Within DFT (PBEsol), Nb2Ru [P4/mmm] is found to have a DOS near EF (about ±0.2 eV) of 0.899 states/eV per atom.